First-principles data

Calculations on an O atom (bonded to 1 In and 2 Zn; 2.92 Å from the defect) at an O vacancy (charge 0; the missing O was bonded to 2 Ga and 1 Zn; nearest metals Zn at 1.3 Å, Ga at 1.6 Å, Ga at 1.7 Å, Ga at 3.5 Å and In at 3.8 Å) in InGaZnO4 in a low-density amorphous state at 4.75 g/cm³ with DFT-r2SCAN (remark: not checked against measurements; a learned potential made the glass; with the core hole its sign may differ) yield an initial-state contribution to the O 1s binding energy shift from the average over O atoms in the defect-free film of -0.23 eV and an O 1s binding energy shift in the initial-state approximation, relative to the same atom without the defect of 0.04 eV.